Calculated properties

According to DFT-r2SCAN, Ru2ZrGa (space group Fm-3m) has an absorption cross section per unit volume of a small sphere in water from 400 to 700 nm of 9.3 μm²/μm³ and an absorption cross section per unit volume of a small sphere in water from 700 to 1350 nm of 7.1 μm²/μm³. At the DFT-r2SCAN level, intermetallic FeCo2Al4 (space group I4/mmm) shows a formation energy from the elements of -0.33 eV atom⁻¹. According to r²SCAN+rVV10 shifted to the HSE06 gap, Rb3Sm2TbTe6 (space group C2/m) has a n(589 nm, E ⊥ ab) of 2.59, a b-axis refractive index at 589 nm of 2.89 and a real part of the refractive index for E ∥ a at 589 nm of 2.89. At the r²SCAN+rVV10 level, intermetallic BaNiGa (space group C2/m) shows a spectral reflectance R(λ) at 450 nm of 43 %, a spectral reflectance R(λ) at 550 nm of 47 %, a spectral reflectance R(λ) at 633 nm of 51 % and a spectral reflectance R(λ) at 650 nm of 52 %. According to DFT-r2SCAN, tellurium(IV) oxide (TeO2) (space group Fdd2) has a c-axis hole effective mass of 1.2 m_e, a b-axis hole mass mh,b of 2.8 m_e and an effective hole mass parallel to a of 5.5 m_e. According to DFT-r2SCAN, intermetallic PdCuAu4 (space group C2/m) has a partial DOS of Pd 4d states at EF per eV and Pd atom of 0.28, a partial DOS of Cu 3d states at EF per eV and Cu atom of 0.093 and a partial DOS of Au 5d states at EF per eV and Au atom of 0.082. According to r²SCAN+U, the barium aluminum uranium oxide BaAlUO5 (space group C2/c) has an electron effective mass for density of states calculations of 11 m_e, a NC (300 K) of 9.1e+20 cm⁻³, an energy of the next same-spin conduction band above the lowest conduction band of 0.07 eV, a hole DOS effective mass of 38 m_e, an effective valence band density of states (300 K) of 5.9e+21 cm⁻³ and a VB1–VB2 splitting in the spin channel of the VBM of 1.21 eV. According to DFT-HSE06, the rubidium silver phosphide Rb3Ag3P2 (space group R-3m) has a calculated Eg of 2.00 eV. According to DFT-r2SCAN, Sr2PtIn2 (space group C2/m) has a maximum ρλ over the transport axes of 58.8 ×10⁻¹⁶ Ω m². According to DFT-r2SCAN, Ca2AuIn8 (space group P4/mmm) has a plasma frequency of 5.63 eV, a vF,rms of 8.55 ×10⁵ m/s, an electrical resistivity times electron MFP of 14.2 ×10⁻¹⁶ Ω m², a lowest plasma frequency ωp of 4.89 eV, a largest principal plasma frequency of 5.96 eV and a ρλ along the most favorable axis of 13.1 ×10⁻¹⁶ Ω m². According to r²SCAN+U+rVV10, the copper aluminum bromide CuAl2Br8 (space group C2/m) has a minimum Al–Br interatomic distance of 2.26 Å and a minimum Cu–Br interatomic distance of 2.46 Å. According to DFT-r2SCAN, intermetallic Hf3Au2Ga4 (space group C2/m) has an ε′(633 nm) of 4.3 and an ε″(633 nm) of 22.